{"formula": "bare c-TaN(100) (distorted)", "case": "reaction [C5H14NSi]* + HfCl4 → Cl* + [C5H14NSi]HfCl3* at a full inhibitor layer of (dimethylamino)trimethylsilane (bound by SiMe3(NMe2) → SiC5H14N* + ½ H2; 1.9 per nm²), 1.54 nm² surface unit cell, gas-phase pressure of 10 Pa", "xc": "transition-state theory on rev-vdW-DF2//r2SCAN+rVV10", "remark": "not checked against measurements; an upper limit; from a constrained structure, not a true saddle; its electronic state is in doubt; other bonds change too; the final products' energy is unknown; the ideal slab's distortion is peculiar to this cell; the true top may be higher; with estimated vibrations", "log10 of net reaction events per site per second at 150 °C, disregarding competing reactions": -33.3, "log10 of net reaction events per site per second at 250 °C, disregarding competing reactions": -24.4, "log10 of net reaction events per site per second at 350 °C, disregarding competing reactions": -18.4}
{"formula": "H/Ge(100)-(2×1) at one H per dimer atom", "case": "reaction Ge-H* + Ru(tmm)(CO)3 → Ge-Ru(CO)3(tmm·H)* (Ru(tmm)(CO)3 = tricarbonyl(trimethylenemethane)ruthenium), slab cell with a surface area of 1.28 nm²", "xc": "r2SCAN+rVV10", "length of the new H-C bond in the product [Å]": 1.09, "length of the new Ru-Ge bond in the product [Å]": 2.68}
{"formula": "bare iridium(111)", "case": "reaction [C5H14NSi]* + MoO2Cl2 → Cl* + [C5H14NSi]MoO2Cl* at a full inhibitor layer of (dimethylamino)trimethylsilane (bound by SiMe3(NMe2) → SiC5H14N* + ½ H2; 1.9 per nm²), 1.59 nm² surface unit cell, gas-phase pressure of 10 Pa", "xc": "transition-state theory on rev-vdW-DF2//r2SCAN+rVV10", "remark": "not checked against measurements; an unconfirmed saddle; the product can fall back, so it assumes a further step that takes 1 s; with estimated vibrations", "log10 of net reaction events per site per second at 250 °C, disregarding competing reactions": -15.1, "log10 of net reaction events per site per second at 400 °C, disregarding competing reactions": -14.7, "log10 of net reaction events per site per second at 550 °C, disregarding competing reactions": -14.5}
{"formula": "bare W(110)", "case": "reaction Hf(MeCp)2Me(OMe) → C14H19HfO* + H* (by C-H scission; Hf(MeCp)2Me(OMe) = methoxo(methyl)bis(methylcyclopentadienyl)hafnium) at a full inhibitor layer of butanethiol (bound by BuSH → C4H9S* + ½ H2; 6.1 per nm²), less one molecule per cell,, 1.48 nm² cell, gas at 10 Pa", "xc": "transition-state theory on r2SCAN+rVV10", "remark": "not checked against measurements; an unconfirmed saddle; assumes that the H is carried off; the reference layer relaxed to a lower form; with estimated vibrations", "log10 of net reaction events per site per second at 150 °C, disregarding competing reactions": -20.4, "log10 of net reaction events per site per second at 250 °C, disregarding competing reactions": -17.3, "log10 of net reaction events per site per second at 350 °C, disregarding competing reactions": -15.2}